With PET-OMat-S (machine-learned potential), we obtain for the ruthenium nickel germanide RuNiGe$_2$ (Fm$\bar{3}$m, No. 225) an elastic constant C$_{11}$ of 142.1 GPa, an elastic constant C$_{12}$ of 157.3 GPa and an elastic constant C$_{44}$ of 11.52 GPa.